Computed values

the iridium grain boundary with Σ7 misorientation and boundary plane (123) was studied in DFT (r2SCAN), where its grain boundary energy per unit area equals 1.52 J m-2, its excess volume per unit grain boundary area equals 0.293 Å and its GB resistance-area product (RA) equals 0.7359 fΩ m².
a (10-14) GB in Ru (model 2) was studied in PET-MAD (a learned potential, grain ang: 20, relaxed ang: 15), where its grain boundary energy per unit area equals 1.57 J m-2 and its excess volume per unit grain boundary area equals 0.245 Å.
a Mo Σ13(134) CSL boundary was studied in PET-MAD (a learned potential), where its grain boundary energy per unit area equals 1.74 J m-2 and its excess volume per unit grain boundary area equals 0.192 Å.
a Σ5(210) GB in Cu was studied in PET-MAD (a learned potential, grain ang: 20, relaxed ang: 15), where its grain boundary energy per unit area equals 0.979 J m-2 and its excess volume per unit grain boundary area equals 0.341 Å.